First-principles data

anatase TiO₂ in #141, defect pair of a N substitutional on O and an Al substitutional on Ti, charge +1, spin 1/2, about Cs symmetry, nucleus: Ti with 6 O at 1.91 to 1.97 Å, 4.3 Å from the atom with the most spin, mean of 2 alike by r2SCAN on HSE06 geometries (remark: in a test radical the isotropic part was over 25% off the all-electron value) => isotropic part of the ⁴⁷Ti hyperfine tensor -1.17 MHz, A_dip(⁴⁷Ti) (A∥ = A_iso + 2A_dip) -0.14 MHz